Simulation summary

At the HSE06 on r2SCAN geometries level, rutile GeO2 (P42/mnm) with a 3.12% F fraction on the O sublattice (2.2×10²¹ cm⁻³) (periodic array of neutral dopants, at the undoped r2SCAN lattice, no spin-orbit coupling) (remark: not checked against measurements) shows a change in VBM energy due to doping, with the host atom cores as reference of -0.096 eV, a VBM spectral weight of 97 %, a F character of the VBM of 0.4 %, a doping-induced conduction band edge shift (aligned at the host cores) of -0.365 eV, a Bloch character retained by the conduction band edge of 98 % and a percentage contribution of fluorine to the conduction band minimum (CBM) of 0.8 %.